Simulation summary

According to a mean-field microkinetic model on rev-vdW-DF2 (worse than guessing on published processes), the AB-type thermal ALD process for Ir on Ir(111) (A = [Ir(chd)(EtCp)], B = HCHO) (doses: 10 Pa for 2 s then 100 Pa for 10 s, with 5 s purges, chd: 1,3-cyclohexadiene) (remark: this model missed its lab check; the model has no sink for the precursor's carbon, so any that stays limits growth; no growth of Ir, with solid C favoured; that may be false, as this functional puts deposition too far uphill) has a net Ir growth per cycle (100 °C) of 0.00 atoms/nm², a net Ir growth per cycle (200 °C) of 0.00 atoms/nm², a net Ir growth per cycle (300 °C) of 0.00 atoms/nm² and a net Ir growth per cycle (400 °C) of 0.00 atoms/nm².